Computed values

crystal, space group, system, theory, remark, result
orthorhombic SnBa3O4, "Pmm2, no. 25", -, GGA-PBEsol, doubtful, static dielectric constant 37.3
tetragonal SnCd3S3Se, "P4/mmm, no. 123", -, GGA-PBEsol, -, bulk modulus 75 GPa
rhombohedral CdPb4Se2Te3, "R3m, no. 160", -, MACE-MPA-0 (machine-learned potential), -, volume 31.8 Å³/atom
ZrSnSe4, -, "sheet, -1% biaxial strain in its plane", DFT-LDA, -, density of states within about 0.2 eV of the Fermi level 0.218 states/eV per atom
tetragonal VZr4Ge3, "I4/mcm, no. 140", -, GGA-PBEsol, -, volume 17.8 Å³/atom
tetragonal In3CuRh, "I4mm, no. 107", -, GGA-PBEsol, -, density of states within about 0.2 eV of the Fermi level 0.390 states/eV per atom
monoclinic Cu2AgNi, "P2/m, no. 10", -1% biaxial strain parallel to (100), r²SCAN, -, volume 12.5 Å³/atom
tetragonal V2Ca3O7, "I4/mmm, no. 139", -, DFT-LDA, -, density of states within about 0.4 eV of the Fermi level 0.289 states/eV per atom
triclinic TiHfMg4O8, "P-1, no. 2", -, GGA-PBEsol, -, computed smallest direct gap 2.888 eV
orthorhombic ordered NbGa0.75Al0.25, "Pmm2, no. 25", -, PET-OMat-S (machine-learned potential), -, formation energy -0.31 eV/atom
C18H8B2N4O4, P-1, at 2 GPa, HSEsol, -, computed band gap 0.94 eV
cubic Ni7LaO12, "Im-3, no. 204", under an applied pressure of 6 GPa, HSE, -, largest spin moment on one atom 1.110 μB